At the r²SCAN with a full core hole level, the O atom (of those within 4 Å) whose 1s level changes most at an O vacancy (charge 0) in amorphous indium gallium zinc oxide with an atomic ratio of In:Ga:Zn = 2:1:1 (remark: such values missed their lab check; a learned potential made the glass; some sites may ionize in a larger cell; some sites include a lasting rearrangement of the glass) shows a mean O K-edge XAS centroid shift over 16 sites, relative to the same atom in the defect-free structure of -0.02 eV, an O K-edge XANES centroid shift vs. the same atom without the defect (min of 16 sites) of -0.53 eV, a first-moment (centroid) shift ΔE of the O K-edge absorption versus the same atom in the defect-free host, highest of 16 sites of 0.42 eV, a spread (1 s.d.) of the shift in the centre of gravity of the O K-edge absorption among 16 sites of 0.23 eV, a mean O K-edge XAS centroid shift for the 3 sites bonded to 2 In and 1 Ga, relative to the same atom in the defect-free structure of 0.20 eV and a mean O K-edge XAS centroid shift for the 4 sites bonded to 2 In and 1 Zn, relative to the same atom in the defect-free structure of -0.05 eV. At the r²SCAN with half a core hole level, the O atom (of those within 4 Å) whose 1s level changes most at an O vacancy (charge 0) in underdense amorphous InGaZnO4 of density 5.24 g/cm³ (remark: such values missed their lab check; a learned potential made the glass; some sites include a lasting rearrangement of the glass) shows a mean O K-edge XAS centroid shift over 17 sites, relative to the same atom in the defect-free structure of -0.03 eV, an O K-edge XANES centroid shift vs. the same atom without the defect (min of 17 sites) of -0.40 eV, a first-moment (centroid) shift ΔE of the O K-edge absorption versus the same atom in the defect-free host, highest of 17 sites of 0.61 eV, a spread (1 s.d.) of the shift in the centre of gravity of the O K-edge absorption among 17 sites of 0.30 eV, a mean O K-edge XAS centroid shift for the 4 sites bonded to 1 In and 2 Ga, relative to the same atom in the defect-free structure of 0.23 eV and a shift of the centroid of the O K-edge absorption (relative to the same atom without the defect, mean over the 3 sites where it's bonded to 1 In, 1 Ga and 1 Zn) of -0.10 eV.